Simulation summary

- monoclinic Cu₃Se₂ (Cm), neutral point defect v_Cu (8-fold site), 30-atom cell: DFT (PBE) (remark: doubtful) density of states within about 0.4 eV of the Fermi energy 0.614 states/eV per atom
- monoclinic ZnHfO₂F₂ (Cm): DFT (PBEsol) volume 11 Å^3/atom
- tetragonal MgIn₃(1 0 0) surface (I4/mmm), 6.9 Å film: DFT (PBE) ⟨d_NN⟩ 3.235 Å, height difference between the highest and lowest nuclei in the film 5.068 Å, shortest nearest-neighbor distance 3.083 Å
- rhombohedral SnGe₃Si₂N₈ (R3m), neutral point defect v_N (next to 2 Ge and 2 Si), 28-atom cell: DFT (PBE) calculated largest energy gap near the Fermi level 0.339 eV, calculated energy of the lowest unoccupied state relative to the highest occupied state 0.000 eV
- tetragonal BaSrTiHfO₆ (I4̄): r2SCAN meta-GGA (remark: doubtful: it includes the strain energy of another functional's geometry) heat of formation -3.6 eV/atom
- Hf2ZrTiO8 (Pmm2), N substituting for O (site 6 of 8), 12.5% N: r2SCANh calculated energy of the lowest unoccupied state relative to the highest occupied state 1.091 eV, total spin magnetic moment of the cell 1 Bohr magnetons, maximum site-projected spin moment 0.537 Bohr magnetons
- Cs2Rb (Fmmm), neutral Rb vacancy, 27-atom cell: DFT (PBEsol) mean radial shift ⟨Δr⟩ of the defect's first neighbours (negative if inward) -0.029 Å, max. displacement of host atoms 0.155 Å
- hexagonal W₃VS₄Se₄ (P6̄m2), point defect I_Se (site 2 of 2), 8.33% I: PBE+D3(BJ) density of states within about 0.4 eV of the Fermi energy 0.252 states/eV per atom, near-E_F spin polarization -14.99 %, total spin magnetic moment of the cell 1.541 Bohr magnetons, maximum site-projected spin moment 0.495 Bohr magnetons
- rhombohedral ordered Hg₀.₄Zn₀.₆S(112̄0) surface (R3m), 5.9 Å film: HSEsol calculated E_g 2.7 eV
- tetragonal Mg₄AlNbO₈ (I4̄), neutral point defect Hᵢ, 28-atom cell, from the pure elements: DFT (PBE) E_form 1.5 eV
- layered hexagonal AlN (P63/mmc), (10-10) surface, 8.6 Å film: HSE06@PBE electron affinity χ 2.7 eV; vs expt.: AlN (P63mc): electron affinity = 1.9 eV
- Si3Ge3N8 (Pm), neutral Si vacancy (site 3 of 3), 28-atom cell, from the pure elements: PBE+D3(BJ) (remark: doubtful: it includes the strain energy of another functional's geometry) E_form 11.4 eV
- monoclinic Al₅PAs₃Sb (Cm): DFT (PBEsol) heat of formation -0.4 eV/atom
- trigonal Ga₂NP(112̄0) surface (P3m1), 5.3 Å film: WC IP 5.4 eV
- hexagonal HfSi(101̄0) surface (P6₃/mmc), 9.7 Å film: DFT (PBE) density of states within about 0.2 eV of the Fermi energy 0.320 states/eV per atom
- monoclinic CoC₂N₂S₂ (C2/m), neutral point defect C_Co, 28-atom cell: DFT-LDA (remark: doubtful) total spin magnetic moment of the cell 3 Bohr magnetons, maximum site-projected spin moment 0.973 Bohr magnetons
- tetragonal Mn₂ZnAl (P4/mmm): MACE-MPA-0 (machine-learned potential) volume 13 Å^3/atom
- trigonal In₂Ga₂Se₃Te (P3m1), point defect Pb_In (site 1 of 2), 1 in 8: PBE+D3(BJ) energy of substitution 1.2 eV
- monoclinic HfTa₂Nb₂C₅(0 1 0) surface (Cm), 4.5 Å film: DFT (PBE) work function 3.3 eV
- monoclinic RuIr(1 0 0) surface (C2/m), 4.4 Å film: DFT (PBEsol) E_surf 2.7 J/m^2
- ZrSnS2Se2 (P3m1), As substituting for S (next to 3 Sn), 1 in 8: PET-OMat-S+D3(BJ) (machine-learned potential) energy of substitution 1.7 eV
- trigonal In₃GaN₃As(112̄0) surface (P3m1), 8.9 Å film: HSE06 hybrid DFT (remark: doubtful: the gap is so narrow that the bands may be crossed or inverted) calculated E_g 0.1 eV
- orthorhombic CuInAl(1 1 0) surface (Fmmm), 8.8 Å film: DFT (PBEsol) density of states within about 0.2 eV of the Fermi energy 0.376 states/eV per atom
- In3PSb2 (Imm2): r2SCAN meta-GGA (remark: doubtful: it includes the strain energy of another functional's geometry) heat of formation -0.3 eV/atom
- rhombohedral NbSiC₂ (R3m): DFT (PBEsol) density of states within about 0.4 eV of the Fermi energy 0.404 states/eV per atom
- AlNbO4 (Pnc2): r2SCAN meta-GGA directional harmonic mean hole mass ⟨1/m_h*⟩⁻¹ 2.021 m0
- cubic ordered ZnSe₀.₂₅S₀.₇₅ (P4̄3m), point defect Ga_Zn, 1 in 16: r2SCAN meta-GGA length of lattice vector a 5.481 Å, average bond length at the dopant site (4 nearest neighbors) 2.486 Å, relative change in mean atomic volume 1.280 %
- rhombohedral TiHfCN (R3m), point defect P_C, 1 in 7: DFT-LDA density of states within about 0.4 eV of the Fermi energy 0.309 states/eV per atom
- monoclinic NaSbO₂(0 0 1) surface (C2/c), 4.4 Å film: DFT (PBEsol) IP 4.9 eV
- orthorhombic Cr₅NbC₆ (Pmmm): PET-OMat-S (machine-learned potential) heat of formation 0.1 eV/atom
- monoclinic RuCoSi₂(1 0 0) surface (P2₁), 4.6 Å film: SevenNet-0 (machine-learned potential) E_surf 2.1 J/m^2
- trigonal WMoSSe₃ (P3m1), point defect Nb_Mo, 1 in 4: PET-OMat-S+D3(BJ) (machine-learned potential) energy of substitution -0.6 eV